First-principles data

Experimentally, SiC (cubic, F-43m) has an ionisation energy of 7 eV (photoemission threshold). Within r²SCAN, the (10-14) surface of 57R-SiC (space group R3m) (ending in Si (out of Si2C) over half a plane of C, Si (out of SiC2), C, half a plane of Si4C4, Si, SiC, C (out of SiC), Si (out of SiC), C, Si3C4 (out of Si4C4) and Si, from the bulk band edges) is found to have an E$_{vac}$ − E$_{VBM}$ of 5.7 eV.
Within r²SCAN, the (110) surface of GdPtSb (space group F-43m) (ending in GdPtSb over GdPtSb, from the bulk band edges) is found to have an E$_{vac}$ − E$_{VBM}$ of 3.7 eV.
Within r²SCAN, the (100) surface plane of monoclinic Sr$_{4}$AlNbO$_{8}$ (space group P2$_{1}$/c, monoclinic) (terminated by Sr over O, from the bulk band edges) is found to have an E$_{vac}$ − E$_{VBM}$ of 3.5 eV.
Within r²SCAN+rVV10, the (103) surface plane of tetragonal AgIn$_{5}$Te$_{8}$ (space group P$\bar{4}$2m, tetragonal) (terminated by half a layer of AgIn over 2 Te, from the bulk band edges) is found to have an E$_{vac}$ − E$_{VBM}$ of 5.2 eV.
The (110) surface plane of Yb$_{2}$MgS$_{4}$ thiospinel (terminated by half a layer of YbS$_{2}$ over YbMgS$_{2}$, from the bulk band edges) was studied in r²SCAN, where its E$_{vac}$ − E$_{VBM}$ equals 5.3 eV.
Within HSE06, the (010) surface plane of CsHSO4 (space group P21/c, #14) (H-terminated, with half a plane of O, O and CsS beneath, from the bulk band edges) is found to have an E$_{vac}$ − E$_{VBM}$ of 7.4 eV.
Within HSE06, the (111) surface plane of triclinic C$_{4}$H$_{14}$MnN$_{8}$O$_{6}$ (space group P$\bar{1}$, triclinic) (terminated by H (out of CH$_{3}$N) over O, half a layer of H, half a layer of H, half a layer of H, O, N, CH$_{2}$N (out of CH$_{3}$N) and CH, from the bulk band edges) is found to have an E$_{vac}$ − E$_{VBM}$ of 5.2 eV.
Within r²SCAN+U, the (100) surface plane of monoclinic Co(BF$_{4}$)F (space group C2/c, monoclinic) (terminated by F over F and CoBF, from the bulk band edges) is found to have an E$_{vac}$ − E$_{VBM}$ of 7.8 eV.